{"compound": "molybdenum monocarbide (MoC)", "space_group": "P-6m2, No. 187", "system": "F interstitial defect (F_i), HF/H2 atmosphere at 1 bar per gas, in the absence of compound formation", "method": "r²SCAN+rVV10 on rescaled r²SCAN geometries", "remark": "not checked against measurements", "log₁₀ ceq (dissolved F atoms per host atom, T = 100 °C)": -69.0, "log₁₀ ceq (dissolved F atoms per host atom, T = 400 °C)": -40.3, "log₁₀ ceq (dissolved F atoms per host atom, T = 800 °C)": -26.9}